DFT results

Q: What does PBE+rVV10L give for hcp silver (remark: doubtful: it includes the strain energy of another functional's geometry)?
A: The energy relative to fcc is -0.90 meV/atom.

Task: estimate the TPSS result for hcp Al (P63/mmc) (remark: doubtful: it includes the strain energy of another functional's geometry).
Answer: energy relative to fcc 35.43 meV/atom

Q: What does WC give for hcp iridium (P6_3/mmc, No. 194) (remark: doubtful: it includes the strain energy of another functional's geometry)?
A: The energy relative to fcc is 81.68 meV/atom.

Q: What does DFT-PBEsol give for Pt (Im-3m) (remark: doubtful: it includes the strain energy of another functional's geometry)?
A: The energy relative to fcc is 122.8 meV/atom.

Task: estimate the GFN1-xTB (tight binding) result for Cu (Im-3m).
Answer: energy relative to fcc 24.21 meV/atom